{"compound": "thermal ALD of Mo on Mo(110) from Mo((CH3)3CN)2Cl2, then O2, then CH3OH", "system": "doses: 10 Pa for 2 s then 100 Pa for 10 s then 100 Pa for 10 s, with 5 s purges", "method": "a mean-field microkinetic model on rev-vdW-DF2 (worse than guessing on published processes)", "remark": "this model missed its lab check; the model has no sink for the precursor's carbon, so any that stays limits growth; saturation is unsure, as dense layers rebuild the surface; no growth of Mo, with solid MoO2 favoured; that may be false, as this functional puts deposition too far uphill", "net growth per cycle (GPC) of Mo at 100 °C [atoms/nm²]": 0.00, "net growth per cycle (GPC) of Mo at 300 °C [atoms/nm²]": 0.00, "net growth per cycle (GPC) of Mo at 400 °C [atoms/nm²]": 0.00}